Simulation summary

[transition-state theory with Eckart tunneling on ωB97M-V//ωB97X-D3(BJ)] gas-phase proton-transfer reaction BBr3 + CH3OH → BBr2OCH3 + HBr (remark: this method missed its lab check on rates): log₁₀[k∞(100 °C)/(cm³ molec⁻¹ s⁻¹)] = -15.3, log₁₀[k∞(200 °C)/(cm³ molec⁻¹ s⁻¹)] = -15.1, log₁₀[k∞(300 °C)/(cm³ molec⁻¹ s⁻¹)] = -14.9, log₁₀[k∞(400 °C)/(cm³ molec⁻¹ s⁻¹)] = -14.7
[transition-state theory with Eckart tunneling on r²SCAN-D4//ωB97X-D3(BJ)] the gas-phase insertion GeCl4 + SiCl2 → GeCl3SiCl3 (remark: the same calculation in ωB97M-V missed its lab check on rates; may be far slower at low pressure): log₁₀[k∞(100 °C)/(cm³ molec⁻¹ s⁻¹)] = -16.8, log₁₀[k∞(200 °C)/(cm³ molec⁻¹ s⁻¹)] = -16.3, log₁₀[k∞(300 °C)/(cm³ molec⁻¹ s⁻¹)] = -16.0, log₁₀[k∞(400 °C)/(cm³ molec⁻¹ s⁻¹)] = -15.8